Calculated properties

Crystal  Space group  System  Functional  Theoretical energy band gap [eV]  experiment
Tl5Cl2Br3  C2/m  -  DD-r2SCANH  3.7  -
Be1 Hg4 Se5  I-4  ε$_{biax}$ = -2% in the (001) plane  PBE0  1.1  -
VF2Cl2  P2/c  at 3 GPa  HISS  2.7  -
Fe1 Ti4  I4/m  -  r2SCAN  0.0  -
NiCuSn2  P-3m1  -  HISS  0.0  -
Hf1 N2 Zn1  I-42d  -  HSE06  3.3  -
In1 Mg1 Pd1 Ti1  P4mm  at the lattice parameters of MgTiCuIn  AM05  0.0  -
Cd2Hg2SeTe3  P3m1  -  HSE06  0.3  -
ordered Sn$_{0.125}$Si$_{0.375}$Ge$_{0.5}$  R3m  -  HSE12s+SOC  0.3  -
ordered Cd$_{0.5}$Hg$_{0.5}$S  Pmc2$_1$  -  evGW@r2SCAN  1.1  -
Mo1 Nb1 P3 Ti1  R3  -  HSE06  0.0  -
Pb1 Si2 Sn1 Te6  P312  -  HSE06  0.0  -
ordered Mg$_{0.5}$Zn$_{0.5}$Se  R-3m  ε$_{biax}$ = +2% in the (0001) plane  r2SCAN  0.8  -
ordered HgBeS$_{0.5}$Se$_{1.5}$  P3m1  at the lattice parameters of Cd$_2$Be$_2$SSe$_3$  GW (G0W0@HSE06)  1.2  -
BaBiO3  R3  -  MS0  1.7  -
Ag1 Cu1 Zr2  P4/mmm  -  HSE06  0.0  -
LaFeGa5  P4/mmm  on the lattice of ScFeGa5  TM  0.0  -
Rh1 Te1 Y1  F-43m  at the lattice parameters of ScRhTe  SCAN  0.9  -
Al4Te3SeAt4  P1  -  r2SCAN+D3(BJ)  1.5  -
4H-zinc sulphide  P6$_3$mc  ε$_{biax}$ = +1.2% in the (0001) plane  HSE06  3.4  unstrained ZnS (4H, P63mc): band gap = 3.85 eV
Ga1 O6 V3  R3  at the lattice parameters of ScV$_3$O$_6$  r2SCAN  0.0  -
C1 In1 Mo1 Ti1  P-6m2  -  HSE06  0.0  -
ScPtPdIn  Imm2  -  PBEsol  0.0  -
CuCNSe  P63mc  -  M08-HX  5.1  -